Calculated properties

## GaAlO$_3$ [R$\bar{3}$, No. 148], (11$\bar{2}$0) facet, film 4.9 angstroms in thickness
PBE results
electron affinity: 4.78 eV